First-principles data

1. copper bismuth oxide CuBiO3 (space group Pnma, orthorhombic), (100) slab, 13.2 Å film: HSE06 electronic DOS in a window of about ±0.2 eV centered on the Fermi energy 0.229 states/eV per atom